Simulation summary

The (211) surface of Ba3BiN (Pm-3m) was studied in r2SCAN+rVV10, where its surface energy equals 0.6 J/m2.

Within PBEsol, Si: the Si(001) surface with 1 Ga and 3 H added, structure ef8fbf is found to have an E − E_initial of -0.26 eV.